First-principles data

## LaYSn2Sb2O12 in P31m, biaxially strained by +1.5% in the (0001) plane
r²SCAN results
electron effective mass: 0.52 m_e

## HgZn4S2Te3 in Cm, biaxially strained by -1.5% in the (001) plane
r²SCAN results
electron effective mass: 0.12 m_e

## K2BaPb2Te4 in C2/m
AM05 results
electron effective mass: 0.19 m_e

## C2H6Zn in P21/c
GLLB-SC results
electron effective mass: 0.92 m_e

## Al3B2As5 in I-4m2
PBEsol results
electron effective mass: 0.35 m_e

## RbK2Cu3P2 in R-3m, uniaxial strain ε = +1.5% along [11-20]
HSE06 results
remark: doubtful
electron effective mass: 0.41 m_e

## MgZnPbMnO6 in R3
HLE17 results
electron effective mass: 1.75 m_e

## Mg2Cd2ZnS5 in R3m
SCAN+rVV10 results
electron effective mass: 0.28 m_e

## In5As3S3 in Pmm2
r²SCAN results
electron effective mass: 0.10 m_e

## SiO2 in P212121, biaxially strained by -1% in the (001) plane
PBEsol results
electron effective mass: 0.53 m_e
experimental value: SiO2 (amorphous): electron mass 0.5 m_e (film, tunnelling effective mass, thermally grown thin oxide, Fowler-Nordheim tunnelling)

## NaInS2 in I-42d
r2SCAN+rVV10 results
electron effective mass: 0.29 m_e

## Be2AlGaSi2P6 in P1
HSE06 results
remark: doubtful
electron effective mass: 0.32 m_e

## Pb2HfZrO6 in Fm-3m, on the lattice of Pb2HfTiO6
PBEsol results
electron effective mass: 0.25 m_e

## Pb6SiO8 in F-43m
r²SCAN results
electron effective mass: 0.46 m_e

## CSe2 in P42/mnm, P = 1.5 GPa
rVV10 results
electron effective mass: 0.66 m_e

## CsSnSb in P63mc
vdW-DF-C09 results
electron effective mass: 0.39 m_e

## In3GaAl3P7 in R3m
r²SCAN results
remark: doubtful
electron effective mass: 0.17 m_e

## Cd2GeO4 in I4/mmm
BEEF-vdW results
electron effective mass: 0.13 m_e
experimental value: Cd2GeO4 (amorphous): electron mass 0.33 m_e

## KH2PO3Se in Cm
PBEsol results
electron effective mass: 0.43 m_e

## C18H12P4 in P-1, at 3 GPa
HLE17 results
electron effective mass: 0.65 m_e

## CsKNa2Mg4As4 in I4mm
PBEsol results
electron effective mass: 0.12 m_e

## La2TiN2S2 in I4/mmm
r²SCAN results
remark: doubtful
electron effective mass: 0.28 m_e

## LuAgMo2O8 in P-3m1, P = 5 GPa
r2SCAN+SOC results
electron effective mass: 1.97 m_e

## BaErP2O8 in P-3m1
HSE06 results
remark: doubtful
electron effective mass: 2.80 m_e